Crystal; Method; Interface energy E_int [J/m^2]
film of TaSi2 on F-terminated diamond (100); r²SCAN; -2.03